| compound | system | functional | remark | result |
|---|---|---|---|---|
| GaN with SiO$_2$ films on its polar faces | O atom (bonded to 3 Ga at 1.96 to 2.03 Å; 0.1 Å from the defect's centre; 1.3 Å into the GaN from the interface at the Ga face (0001) of GaN) at an N vacancy (charge +1; 1.3 Å into the GaN from the interface at the Ga face (0001) of GaN) in a stack | HSE06 ΔSCF | atoms' shifts narrowly missed their lab check; one small model of the interface; atoms move off their sites | ΔE$_B$(O 1s) relative to the same atom in the defect-free system 1.77 eV |
| a-InGaO (In:Ga = 1:2) | O atom (of those within 4 Å) whose 1s level changes most at an O vacancy holding two H (charge 0) | r²SCAN ΔSCF | not checked against measurements; a learned potential made the glass; some sites include a lasting rearrangement of the glass | ΔE$_B$(O 1s) relative to the O average in the defect-free film (mean of 8 sites) -0.24 eV; lowest of 8 site-resolved oxygen 1s binding-energy shifts, with the oxygen mean in the defect-free film taken as zero -0.96 eV; O 1s chemical shift with respect to the average O 1s binding energy in the defect-free film, highest of 8 sites 0.58 eV; site-to-site variation (1σ) in the O 1s core-level shift across 8 sites 0.47 eV |
| amorphous In-Ga-Zn-O (In:Ga:Zn = 2:1:2) | O atom (of a hydroxyl; neighbours Zn at 2.07 Å (which has 4 O), In at 2.13 Å (6 O), In at 2.19 Å (5 O); H at 0.998 Å; 1.0 Å from the defect) at interstitial H (charge +1; as a hydroxyl; nearest metals Zn at 2.4 Å, Zn at 2.4 Å, In at 2.5 Å, In at 2.6 Å and Ga at 2.7 Å) | HSE06 ΔSCF on r²SCAN geometries | a learned potential made the glass; without the cell's charged background, about 0.2 eV higher per unit of positive charge | oxygen 1s core-level binding energy minus its mean value in the film without defects 1.67 eV |
| amorphous In-Ga-Zn oxide (In:Ga:Zn = 3:1:1) | hydroxyl's O at interstitial H (charge -1; with two electrons trapped on metals) | HSE06 ΔSCF on r²SCAN geometries | a learned potential made the glass; without the cell's charged background, about 0.2 eV higher per unit of positive charge; most sites may ionize in a larger cell; some sites aren't minima in HSE06; most sites include a lasting rearrangement of the glass; most sites are probably less stable than at charge +1 | ΔE$_B$(O 1s) relative to the O average in the defect-free film (mean of 33 sites) 1.09 eV; lowest of 33 site-resolved oxygen 1s binding-energy shifts, with the oxygen mean in the defect-free film taken as zero 0.16 eV; O 1s chemical shift with respect to the average O 1s binding energy in the defect-free film, highest of 33 sites 2.26 eV; ΔE$_B$(O 1s) relative to the O average in the defect-free film (mean of the 9 sites coordinated to 2 In) 0.85 eV; mean O 1s binding-energy shift of the 10 sites coordinated by 2 In and 1 Zn, referenced to the mean for O in the defect-free film 0.88 eV; mean O 1s binding-energy shift of the 4 sites coordinated by 1 In and 2 Zn, referenced to the mean for O in the defect-free film 1.31 eV |
| SiO$_2$ on Si$_{0.75}$Ge$_{0.25}$(110) biaxially strained to the Si lattice constant | O atom (bonded to 2 Si at 1.61 Å with an angle of 140°; 3.8 Å from the defect's centre; 3.5 Å into the amorphous SiO2 from the interface) at a Si dangling bond (backed by three Si, a centre of the Pb family) with added F (charge 0; 0.3 Å into the Si0.75Ge0.25 from the interface) in a stack | r²SCAN ΔSCF on HSE06 geometries | atoms' shifts narrowly missed their lab check; one small model of the interface | core-level shift (CLS) of O 1s from its mean binding energy inside the pristine (defect-free) amorphous SiO$_2$ -0.25 eV |
| HfO$_2$ (amorphous) on WSe$_2$ (monolayer) | O atom (bonded to 1 H at 0.96 Å and 2 Hf at 2.13 to 2.14 Å; 3.3 Å from the defect's centre; 1.5 Å into the amorphous HfO2 from the interface) at interstitial H (charge +1; 1.7 Å into the amorphous HfO2 from the interface) in a stack | HSE06 ΔSCF on HSE06+D3(BJ) geometries | atoms' shifts narrowly missed their lab check; one small model of the interface; includes a wider rearrangement of the stack | core-level shift (CLS) of O 1s from its mean binding energy inside the pristine (defect-free) amorphous HfO$_2$ 1.83 eV |
| amorphous In-Ga-Zn oxide (In:Ga:Zn = 2:1:3) | O atom (neighbours Ga at 1.84 Å (which has 4 O), Ga at 1.86 Å (5 O), Zn at 1.92 Å (3 O); 2.78 Å from the defect) at interstitial H (charge -1; as H on metal; nearest metals Zn at 1.6 Å, Zn at 1.7 Å, Ga at 2.5 Å, Zn at 2.5 Å and Ga at 3.0 Å) | HSE06 ΔSCF on r²SCAN geometries | not checked against measurements; a learned potential made the glass; usually not the lowest form at this charge; without the cell's charged background, about 0.2 eV higher per unit of positive charge | oxygen 1s core-level binding energy minus its mean value in the film without defects 0.22 eV |
| clean Rh(111) surface | O atom (in CO; bonded to C) of the adsorbed product of the step Ni(CO)4 → Ni(CO)3* + CO*, adsorbed at an areal density of 1.01/nm² | RPBE ΔSCF on r²SCAN+rVV10 geometries | not checked against measurements; the product may have lower forms | BE(O 1s) + Φ(adsorbate-free surface) − BE(O 1s, O bonded to C in Ni(CO)$_4$ gas) -4.77 eV |
| a-InGaO (In:Ga = 1:1) | O atom (neighbours Ga at 1.87 Å (which has 5 O), In at 2.13 Å (6 O), In at 2.20 Å (6 O), In at 2.31 Å (6 O)), no defects, quench #7 | HSE06 ΔSCF on r²SCAN geometries | not checked against measurements; a learned potential made the glass | oxygen 1s core-level binding energy minus its mean value in the film without defects -0.11 eV |
| In$_2$O$_3$ (amorphous) | O atom (neighbours In at 2.09 Å (which has 4 O), In at 2.22 Å (6 O), In at 2.24 Å (6 O), In at 2.45 Å (6 O)), no defects, quench #7 | LAK ΔSCF on r²SCAN geometries | not checked against measurements; a learned potential made the glass | oxygen 1s core-level binding energy minus its mean value in the film without defects 0.12 eV |
| HfO$_2$/SiO$_2$ bilayer on (001) silicon | O atom (bonded to 3 Hf at 2.01 to 2.11 Å; 2.5 Å from the defect's centre; 4.5 Å into the amorphous HfO2 from the SiO2/HfO2 interface nearest the channel's upper face) at an O vacancy (charge 0; 3.5 Å into the amorphous HfO2 from the SiO2/HfO2 interface nearest the channel's upper face) in a stack | r²SCAN ΔSCF on HSE06 geometries | atoms' shifts narrowly missed their lab check; one small model of the interface; includes this model's interface dipole | ΔBE of O 1s (reference: mean line inside the a-SiO$_2$ on top of the channel, defect absent) -1.54 eV |
| SiO$_2$ on Si(001) under 1.5% in-plane biaxial tension | O atom (bonded to 2 Si at 1.60 to 1.62 Å with an angle of 149°; 4.3 Å from the defect's centre; 4.2 Å into the amorphous SiO2 from the other interface) at interstitial H (charge -1; 5.3 Å into the amorphous SiO2 from the interface) in a stack | HSE06 ΔSCF | atoms' shifts narrowly missed their lab check; one small model of the interface | ΔE$_B$(O 1s) relative to the same atom in the defect-free system -0.53 eV |